First-principles data

Compound, Space group, Case, Functional, Calculated minimum vertical band gap [eV]
Al1 As1 Ga3 Sb3, No. 160, -, PBE0, 1.453
2H-CuInO2, P63/mmc, +3.6% shear strain between [11-20] and [0001], vdW-DF-cx, 0.569
Al3P2As, P3m1, -, r2SCAN+D3(BJ), 2.920
K1 La1 O6 Sn2, No. 123, at 5 GPa, DFT (PBE), 2.099
Ge1 S1 Se1, -, "freestanding sheet, on the lattice of SnSSe", DFT (PBE), 0.656
ordered In0.5Ga0.5Se, No. 140, +1.6% uniaxial strain along [100], DFT (PBE), 0.470
cubic antiperovskite Ca3NP, -, -, HSE06@PBE, 1.873
ordered Sc0.5Ga0.5N, No. 156, on the lattice of ScInN2, GW (G₀W₀@PBE), 2.156